Calculated properties

## one H sitting in an O vacancy of amorphous Sn-Zn oxide having Sn:Zn = 2:1, charge +1, with H bonded to Sn at 1.79 Å, Zn at 2.11 Å, and 2.38 Å from the nearest O
r²SCAN results
remark: a learned potential made the glass; this method's wavenumbers just missed their lab check
wavenumber of the stiffest harmonic H mode: 1625 cm^-1
Bader charge of H: -0.43 e